Simulation summary

Task: estimate the GAM result for LiSbSe<sub>2</sub> in R-3m.
Answer: calculated band gap 0.74 eV

Q: What does TPSSh give for Ca<sub>2</sub>AgAlS<sub>4</sub> in I-42m?
A: The calculated band gap is 2.87 eV.